Computed values

Y6Sn2BiTe3 [C2/m] was studied in r2SCAN+rVV10, where its ΔHf equals -1.3 eV/atom. Within r2SCAN meta-GGA, SrCu2Zn5 [Immm, #71] is found to have a G-modulus of 25.1 GPa, an elastic modulus of 66.6 GPa, a transverse contraction ratio of 0.33, a volumetric mass density of 6.51 g/cc, a hydrostatic bulk modulus of 64.0 GPa and an A^U of 0.49.